Computed values

formula, space group, case, functional, remark, calculated band gap [eV]
Sc2Ni2Ge, Immm, +2% isotropic strain within the (010) plane, r2SCAN+rVV10, -, 0.0
CaMgBiH, P4/nmm, -, vdW-DF3-opt1, doubtful: the gap is so narrow that the bands may be crossed or inverted, 0.0